* O(2×1)/Mo(110) with threefold-hollow adsorption at θ_O = 0.5, surface Mo atom (bonded to O and 10 Mo, and to 2 C of the adsorbate; 0.9 Å below the adsorbate-free surface's top heavy atom) beside intact adsorbed tricarbonyl(1,3-cyclohexadiene)ruthenium, adsorbate coverage of 0.89 per nm²: r2SCAN on r2SCAN+rVV10 geometries (remark: at best metastable, as a reacted form is lower) Q_Bader of Mo (ground state) 0.77 e, atoms-in-molecules (AIM) charge on Mo with the core vacancy present and its charge counted 0.30 e
* clean W(110), reaction [C2H3O2]* + WCl5 → Cl* + [C2H3O2]WCl4* at a full inhibitor layer of acetic acid (bound by AcOH → C2H3O2* + ½ H2; 7.4 per nm²), less one molecule per cell,, in-plane cell area 1.48 nm²: r2SCAN+rVV10 (remark: not checked against measurements; a structure isn't fully relaxed; from a constrained structure, not a true saddle; the adsorbed precursor is ionized, so this holds only at about one per cell; the true top may be higher) ΔE‡ (from the adsorbed state) 2.16 eV